Computed values

| Crystal | Space group | System | Functional | Result |
|---|---|---|---|---|
| Cd2SeTe | Cm | +2% biaxial strain in the (001) plane, other dimensions held | HSE06@PBE | calculated electronic band gap 1.06 eV |
| Ta2S5 | C2/m | - | r2SCAN | lattice parameter a 9.727 Å; lattice constant b 8.313 Å; length of lattice vector c 6.567 Å; volumetric mass density 4.132 g/cm3; average distance from each atom to its closest neighbor 2.292 Å; lattice angle β of the conventional cell 127.8 ° |